## Sn2GeC5 (P3m1)
DFT (LDA) results
enthalpy of formation: 1.2 eV atom⁻¹

## Ba2BiTaO6 (R-3)
r2SCAN+D3(BJ)-ATM results
enthalpy of formation: -2.8 eV atom⁻¹

## RbLiTl2BrCl3 (Pm)
DFT-PBEsol results
enthalpy of formation: -1.4 eV atom⁻¹

## Cu2VTeS3 (Cm)
optB88-vdW results
remark: doubtful: it includes the strain energy of another functional's geometry
enthalpy of formation: -0.5 eV atom⁻¹

## LiScAuAl (F-43m)
rev-vdW-DF2 results
enthalpy of formation: -0.7 eV atom⁻¹

## Ni2AlGa (P4/mmm)
RPA@r2SCAN results
enthalpy of formation: -0.5 eV atom⁻¹

## TaGe2 (I4/mmm)
hybrid DFT (HSE06) results
enthalpy of formation: -0.2 eV atom⁻¹

## Ti2CoAl3 (P4/mmm)
WC results
remark: doubtful: it includes the strain energy of another functional's geometry
enthalpy of formation: -0.5 eV atom⁻¹